formula, space group, system, functional, remark, surface energy [J/m²]
Au4Pd3Y(100) surface, #139, 6.1 Å thick, GGA-PBEsol, -, 1.40
Cu5Pt4Ge(001) surface, #2, 11.5 Å thick, DFT-LDA, doubtful: it includes the strain energy of another functional's geometry, 2.47